monoclinic K2BaN4O8 [C2/m]
functional: r²SCAN shifted to the HSE06 gap
direct absorption edge (α = 1 μm⁻¹): 4.25 eV
calculated optical absorption onset relative to E_g: 0.10 eV
direct absorption edge (α = 10 μm⁻¹): 4.57 eV
coefficient of direct absorption for 589 nm light: 0.00 per μm
ideal solar cell efficiency η (thickness L = 0.5 μm, direct absorption): 0.0 %